BaB2S4 (space group Cc), neutral B-on-S antisite (site 1 of 4), 28-atom cell; DFT (PBE); theoretical max. energy gap near EF: 1.062 eV; theoretical ε(lowest unoccupied) − ε(highest occupied): 0.445 eV
B20 NiSi(001) surface, 6.7 Å film; DFT-LDA (remark: doubtful: it includes the strain energy of another functional's geometry); surface energy γ: 1.42 J/m²
Si6C3SnGe2(010) surface (space group No. 8), 16.2 Å film; DFT (PBE); average nearest-neighbor distance: 2.043 Å; film thickness measured between the outermost atomic centers: 15.54 Å; shortest nearest-neighbor distance: 1.800 Å
GaAl3PSb2As (space group No. 6), tin atom occupying an antimony lattice site (next to 4 Al), 1 in 8; vdW-DF-cx (remark: doubtful: it includes the strain energy of another functional's geometry); energy of substitution: 1.10 eV
TiGeO4 (space group No. 44); DFT (PBEsol); cell parameter a: 3.717 Å; lattice parameter b: 5.869 Å; unit-cell parameter c: 8.798 Å; density: 3.193 g/cm³; average nearest-neighbor distance: 1.801 Å; shortest nearest-neighbor distance: 1.762 Å
Nb5C2N3 (space group No. 187), silicon atom occupying a carbon lattice site, 1 in 8; DFT (PBEsol); cell parameter a: 2.991 Å; unit-cell parameter c: 14.41 Å; mean dopant-site bond length (CN = 6): 2.383 Å; ΔV/V (per-atom volumes): 2.484 %
MgZnO2(010) surface (space group No. 26), 16.8 Å film; MACE-MPA-0 (machine-learned potential); surface energy γ: 1.22 J/m²
HfTiTe4, neutral Ti vacancy in a sheet, 36-atom cell, from the pure elements; SevenNet-0 (machine-learned potential); formation enthalpy: 2.68 eV
GaAl2N3 (space group P3m1), neutral Al-on-Ga antisite (site 1 of 2), 48-atom cell, from the pure elements; PBE+D3(BJ) (remark: doubtful: it includes the strain energy of another functional's geometry); formation enthalpy: -1.95 eV
NbSSe (space group R3m), sheet, 3 layers; DFT (PBE) (remark: doubtful); electron work function: 5.87 eV
NbMoS3Se (space group No. 156), arsenic atom occupying a selenium lattice site, 1 in 4; MACE-MPA-0 (machine-learned potential) (remark: doubtful: it includes the strain energy of another functional's geometry); energy of substitution: 1.35 eV
Mg2HfSiO6 (space group No. 146), gallium atom occupying a hafnium lattice site, 1 in 4; vdW-DF-cx; total spin magnetic moment of the cell: 0.994 μ_B; max. atomic spin moment ms: 0.092 μ_B
Ga2AlP2As (space group No. 156); HSE06@PBE; theoretical direct band gap: 2.181 eV
Sr4HfTiZr2O12 (space group P4/m); r2SCAN meta-GGA; max. Γ phonon freq. (computed cell): 835.0 cm⁻¹
body-centered tetragonal ZnO, neutral interstitial oxygen, 32-atom cell; HSE06@PBE; theoretical max. energy gap near EF: 2.848 eV; theoretical ε(lowest unoccupied) − ε(highest occupied): 2.848 eV; vs observed: undoped ZnO (P63mc): band gap 3.2 eV (bulk)
ScAg2(110) surface (space group No. 139), 5.0 Å film; r2SCAN meta-GGA; density of states N(E) averaged over approximately EF ± 0.2 eV: 0.878 states/eV per atom